Simulation summary

We ran r2SCAN on a neutral vacant Cu site in Y₂Cu(SO₄)₂(TeO₃)₂ (space group P1̄) (Cu-rich growth conditions) and found that its unrelaxed formation energy E_f is 4.62 eV.
When Ga on In's site next to interstitial F in bixbyite In2O3 (space group Ia-3) is calculated with PBE0 (remark: Ga_In–F_i can rearrange into a lower defect; F_i can rearrange into a lower defect), the association energy for Ga_In× + Fᵢ× -> (Ga_In-Fᵢ)× (positive means attraction) is 0.37 eV and the association energy for Ga_In× + Fᵢ′ -> (Ga_In-Fᵢ)′ (positive means attraction) is 0.16 eV.